formula & space group & case & theory & calculated band gap [eV] \\
\hline
Ge₂Ni₃PtSi₂ & Amm2, No. 38 & - & BLYP & 0.00 \\
In3Al3AsN4Sb & Cm & - & optB88-vdW & 0.00 \\
Mg₅SSe₄ & Immm, No. 71 & at 2 GPa & PBEsol+D3(BJ) & 1.91 \\
AuBrRb₂ & Fm3̄m, No. 225 & - & DFT-HSE06 & 3.76 \\